First-principles data

We ran r2SCAN+rVV10 on an N atom (bonded to N and O) of intact adsorbed N2O on bare Ir(111) slab (coverage = 0.98/nm2) (remark: at best metastable, as a reacted form is lower) and found that its nitrogen–nitrogen bond length is 1.20 Å, its length of the N–O bond is 1.34 Å and its perpendicular height above the outermost heavy atom of the adsorbate-free substrate is 2.7 Å.